First-principles data

TaZrC2 (#10) | DFT (PBE) | density: 10.23 g/cc | mean nearest-neighbour (NN) spacing: 2.268 angstrom | a-axis lattice constant: 5.617 angstrom | cell length b: 3.238 angstrom | c-axis length: 7.928 angstrom | conventional unit-cell parameter β: 90.13 deg
TiScO3 (#167) | DFT (PBEsol) | density: 4.390 g/cc | mean nearest-neighbour (NN) spacing: 1.998 angstrom | a-axis lattice constant: 5.356 angstrom | c-axis length: 12.86 angstrom | avg. NN distance at the Ti site (6 neighbors): 1.992 angstrom